DFT results

formula, case, functional, Ge-Si distance (bond to the leaving group) [Å], magnitude of the imaginary frequency [cm-1], Ge-O distance (forming bond) [Å], angle between the forming bond and the bond to the leaving group [degrees]
second transition state in the aqueous oxidation of the Ge-Si bond of GeH2F-SiH3 (a cluster model of SiGe) by peracetic acid, "3 further explicit waters, etchant at 1 mol/L, multistep oxidation; at this point: Ge-O forms, Ge-Si breaks, O-O breaks and H transfer", B3LYP-D4/C-PCM, 2.468, 461, 2.689, 41